DFT results

Formula & Symmetry & System & Theory & Remark & Result \\
\hline
lead monoselenide & - & (110) slab, ~13 Å thick, outermost Pb replaced by Cd & rev-vdW-DF2 & - & ⟨d$_{NN}$⟩ 2.820 angstrom; thickness between the outermost atoms 10.87 angstrom; substituent–host nearest-neighbor distance in the film 2.642 angstrom \\
Mo$_3$WTe$_8$ & P$\bar{6}$m2, #187 & point defect $\mathrm{V_{Te}}^{0}$ (site 1 of 4), calculated in a cell of 36 atoms & rVV10 & - & total spin moment per cell 2 μB; maximum local spin moment 0.461 μB \\
Re$_3$Al & Fm$\bar{3}$m, #225 & - & PET-OMAD-S (machine-learned potential) & - & formation energy from the elements 0.00 eV per atom \\
AlCuLi$_6$ & P$\bar{6}$m2, #187 & - & DFT (r2SCAN) & - & lattice constant c 4.676 angstrom \\
SnGeO4 & I41md & (110) surface, 6.9 Å film & MACE-MPA-0+D3(BJ) (machine-learned potential) & - & surface energy per unit area 1.25 J/m^2 \\
Ba2ZrTiO6 & Fm-3m & neutral O vacancy, 30-atom cell & HSEsol & doubtful & total spin moment per cell 0.500 μB; maximum local spin moment 0.186 μB \\
CdMgTe2 & P3m1 & neutral Mg vacancy, 36-atom cell & PBE+D3(BJ) & doubtful & total spin moment per cell 0.486 μB; maximum local spin moment 0.046 μB \\
orthorhombic molybdenum hemicarbide & - & (001) slab, film 7.8 angstroms in thickness & PET-OMat-S (machine-learned potential) & - & surface energy per unit area 2.92 J/m^2 \\
Fe2PtPd & Pmmm & - & DFT (LDA) & - & magnetic moment per atom 1.61 μB/atom \\
germanium(IV) oxide & P4$_3$2$_1$2, #96 & point defect $\mathrm{V_{Ge}}^{0}$, calculated in a cell of 24 atoms & DFT-PBE & doubtful & maximum local spin moment 0.583 μB \\
Nb$_3$V$_2$TaC$_6$ & C2/m, #12 & - & DFT (r2SCAN) & - & density of states within about 0.4 eV of the Fermi energy 0.394 states/eV per atom \\
α-cesium hydrogen fluoride & I4/mcm, #140 & point defect $\mathrm{V_{Cs}}^{0}$, 32-atom supercell, elemental reference states & DFT-PBEsol & - & ΔE$_f$ 6.57 eV \\
Ge$_5$Si & Cm, #8 & point defect $\mathrm{Sb_{Ge}}$ (next to 2 Ge and 2 Si), doped at 1 in 25, biaxially strained by +1% in the (001) plane & DFT-PBEsol & doubtful & substitution energy E$_{sub}$ 0.82 eV \\
CuRu3 & Pm-3m & (111) surface, 6.5 Å film & DFT (r2SCAN) & doubtful & work function φ 5.02 eV \\
cubic disilver oxide & Pn$\bar{3}$m, #224 & (111) slab, film 8.1 angstroms in thickness & DFT (LDA) & - & valence band maximum below the vacuum level 5.48 eV \\
FeZr$_2$ & I4/mcm, #140 & point defect $\mathrm{V_{Fe}}^{0}$, 24-atom host supercell, Zr-rich regime & r2SCAN+SOC & doubtful: it includes the strain energy of another functional's geometry & ΔE$_f$ 1.25 eV \\